Simulation summary

B2GP-PLYP-D3(BJ)//ωB97X-D3(BJ) run on gas-phase dissociation ZnMe2(OMe2) → ZnMe(OMe2) + CH3 (remark: not checked against measurements) finished: bond dissociation energy at 0 K = 3.13 eV
B2GP-PLYP-D3(BJ)//ωB97X-D3(BJ) run on cleavage of the ZrCl4–NH3 bond in gas-phase ZrCl4(NH3) (remark: not checked against measurements) finished: bond dissociation energy at 0 K = 0.96 eV
PBE0-D3(BJ)//ωB97X-D3(BJ) run on gas-phase HfCl3I fragmenting into HfCl2I and atomic chlorine (remark: not checked against measurements) finished: bond dissociation energy at 0 K = 5.18 eV
r²SCAN-D4//ωB97X-D3(BJ) run on gas-phase dissociation LaEtCl2 → LaCl2 + C2H5 (remark: not checked against measurements) finished: bond dissociation energy at 0 K = 2.50 eV
PBE0-D3(BJ)//ωB97X-D3(BJ) run on the gas-phase dissociation ReO2Cl3 → ReO2Cl2 + Cl (remark: not checked against measurements) finished: bond dissociation energy at 0 K = 1.97 eV
B2GP-PLYP-D3(BJ)//ωB97X-D3(BJ) run on gas-phase dissociation Mo(MeCp)(CO)(NO) → Mo(MeCp)(CO) + NO (remark: not checked against measurements; a ground state's spin is unsure; spin-contaminated) finished: bond dissociation energy at 0 K = 3.93 eV
r²SCAN-D4//ωB97X-D3(BJ) run on gas-phase dissociation C2HF3 → CHF=CF + F, parent molecule: trifluoroethylene (remark: not checked against measurements) finished: bond dissociation energy at 0 K = 5.35 eV
CCSD(T)//ωB97X-D3(BJ) run on gas-phase dissociation Mg(OH)(OMe) → Mg(OMe) + OH (remark: not checked against measurements) finished: bond dissociation energy at 0 K = 4.72 eV
CCSD(T)//ωB97X-D3(BJ) run on gas-phase SiH(CF3) fragmenting into Si(CF3) and atomic hydrogen (remark: not checked against measurements) finished: bond dissociation energy at 0 K = 3.27 eV
r²SCAN-D4//ωB97X-D3(BJ) run on gas-phase SO2H2 fragmenting into HSO2 and atomic hydrogen (remark: not checked against measurements) finished: bond dissociation energy at 0 K = 2.77 eV
B2GP-PLYP-D3(BJ)//ωB97X-D3(BJ) run on gas-phase dissociation Ge(SiMe3)Cl3 → Ge(SiMe3)Cl2 + Cl (remark: not checked against measurements) finished: bond dissociation energy at 0 K = 3.90 eV
B2GP-PLYP-D3(BJ)//ωB97X-D3(BJ) run on gas-phase dissociation Si(NEtMe)(OMe)2 → Si(NEtMe)(OMe) + OCH3 (remark: not checked against measurements) finished: bond dissociation energy at 0 K = 2.79 eV